With r²SCAN, we obtain for MoCrIr6 (P4/mmm) a mean Bader basin volume (Mo) of 11.4 Å³, a mean Bader basin volume (Cr) of 8.9 Å³ and a mean Bader basin volume (Ir) of 15.5 Å³. With r²SCAN, we obtain for Ti2SiSb3 (P-4m2, tetragonal) a mean Bader basin volume (Ti) of 11.2 Å³, a mean Bader basin volume (Si) of 18.6 Å³ and a mean Bader basin volume (Sb) of 26.0 Å³. Calculations on GaCuBa2 (R3m, rhombohedral) with r2SCAN+rVV10 yield a formation energy of -0.24 eV per atom. Calculations on SnBa2K4P4 (Cc, monoclinic) with r2SCAN+rVV10 yield a formation energy of -0.79 eV per atom. Calculations on SnHgSe (Cmcm, orthorhombic) with r2SCAN+rVV10 yield a states at the Fermi level of 0.057 per eV per atom. With r2SCAN+rVV10, we obtain for USc2Cs3Se6 (C2/m, monoclinic) a nearest neighbours (Sc–Se) of 2.76 Å, a nearest neighbours (U–Se) of 2.92 Å and a nearest neighbours (Cs–Se) of 3.47 Å. With r2SCAN+rVV10, we obtain for Y4GeAsTe2 (P2/m, monoclinic) a bulk modulus of 71 GPa. With r²SCAN, we obtain for TaNb3Se2 (C2/m) a resistivity times mean free path along worst axis of 32.2 ×10⁻¹⁶ Ω m². With r2SCAN+U, we obtain for CrAcSbO6 (Cc, monoclinic) a sizes of spin moments (with spin-orbit coupling, Cr) of 1.69 μB. With r²SCAN, we obtain for Ag3Mg2(PO4)3 (C2/c) a formation energy of -2.02 eV per atom. Calculations on InNiCoMn (F-43m, cubic) with r²SCAN yield a states at the Fermi level per eV per atom of its element (Mn 3d) of 0.29, a states at the Fermi level per eV per atom of its element (Co 3d) of 0.33, a states at the Fermi level per eV per atom of its element (Ni 3d) of 0.21, a states at the Fermi level per eV per atom of its element (In 5s) of 0.038 and a states at the Fermi level per eV per atom of its element (In 5p) of 0.23. With r²SCAN, we obtain for WIr (P4/mmm) a wavelength (dip in reflectance) of 560 nm and a reflectance (dip in reflectance) of 54 %. With HSE, we obtain for FrSn2Cl5 (I4/mcm) a calculated least direct gap of 3.93 eV, a calculated band gap with spin-orbit coupling of 3.80 eV and a calculated least direct gap with spin-orbit coupling of 3.86 eV. With r2SCAN+rVV10, we obtain for CeHIBr (P-3m1, trigonal) an effective density of valence states at 300 K of 2.5e+21 per cm³, a distance to the next valence band of its spin of 0.00 eV and a distance to the valence top of the other spin of 1.66 eV. With HSE, we obtain for Na3TcBr8 (C222) a calculated gap of one spin of 2.46 eV. With r²SCAN, we obtain for GaCu5Pt2 (Pbam, orthorhombic) an electrons per atom (filled shells, Pt 5d) of 9.2, a band centre from the Fermi level (filled shells, Pt 5d) of -3.77 eV, an electrons per atom (filled shells, Cu 3d) of 9.8, a band centre from the Fermi level (filled shells, Cu 3d) of -2.93 eV, an electrons per atom (filled shells, Ga 4s) of 1.3 and a band centre from the Fermi level (filled shells, Ga 4s) of -7.61 eV.